Computed values

harmonic transition-state theory on optB88-vdW//rev-vdW-DF2 gives the elementary step Rh(cyclo-CCHCHCHCH)(C2H4)2* → Rh(C2H4)2* + cyclo-CCHCHCHCH* on RhAl(110) (Al/Rh-terminated) (remark: the same calculation in rev-vdW-DF2 missed its lab check on barriers) a log10(k_f/s⁻¹) at 200 °C of 8.7, a log10(k_f/s⁻¹) at 300 °C of 9.5, a log10(k_f/s⁻¹) at 400 °C of 10.0 and a lg(k_rev/s⁻¹) at 300 °C, site-normalised, unit coverages of 8.3.